Crystal & Symmetry & System & experiment & Method & Remark & Result \\
\hline
Co$_5$Ni$_3$Pt$_2$ & Amm2, orthorhombic & - & - & EAM (force field) & - & bulk elastic modulus 200 GPa \\
MnZnF$_4$ & C2/c, monoclinic & - & - & HSE06 & - & calculated energy gap 4.10 eV \\
RuCo$_2$NiAl$_4$ & P4/mmm, tetragonal & -2.4% (100) biaxial strain & - & HSE03 & - & calculated energy gap 0.00 eV \\
Cu2C3S3 & P-1 & at 3 GPa & - & r²SCAN & - & longest S bond length in the first coordination shell 1.747 Å; ΔV/V$_0$ -5.496 % \\
CdSn$_5$O$_6$ & - & isolated sheet, isotropic in-plane strain of +0.8% & - & PBEsol & doubtful & CBM depth below vacuum 3.19 eV \\
MnNi$_5$Fe$_2$ & I4/mmm, tetragonal & -1% (001) biaxial strain & - & MACE-MPA-0 (machine-learned potential) & - & mean atomic volume 11.4 Å^3/atom \\
chalcopyrite ZnSnP$_2$ & I$\bar{4}$2d, tetragonal & -2% (001) biaxial strain & unstrained ZnSnP2 (chalcopyrite, I-42d): band gap = 1.66 eV (at Γ) & HSE06 & - & calculated smallest valence-to-conduction band gap at the same k-point 1.740 eV; median optical transition energy 5.113 eV; strain energy 6.877 meV/atom; average in-plane stress (σ$_{xx}$ + σ$_{yy}$)/2 (tensile > 0) -2.418 GPa \\
Au$_2$CuIn & Fm$\bar{3}$m, cubic & - & - & PET-MAD-S 1.6 (machine-learned potential) & - & minimum optical phonon frequency ω$_{min}$ at the Γ point (imaginary modes negative) 70.92 1/cm \\
VTaMoIr & F-43m & - & - & r²SCAN & - & bulk elastic modulus 267 GPa \\
LiTaO3 & Cmcm & - & LiTaO3 (R3c): smallest direct gap = 4.9 eV (298 K) & AM05 & - & calculated smallest valence-to-conduction band gap at the same k-point 3.764 eV \\
HgSbP & R3m & on the lattice of HgAsP & - & HSE06 & doubtful: it relaxed to a cell whose proportions differ from the given one's by over 8% & calculated smallest valence-to-conduction band gap at the same k-point 1.460 eV \\
Li3CrO8 & I-42m & - & - & r²SCAN & - & net magnetization 0.08 μB/atom \\